First-principles data

We ran r2SCAN on tetragonal Cs₅AuCl₄ (I4/mmm, no. 139) and found that its calculated min. direct gap is 2.962 eV.
We ran WC on LuCoH6 (R-3m) (+0.75% biaxial strain in the (0001) plane) and found that its calculated min. direct gap is 1.877 eV.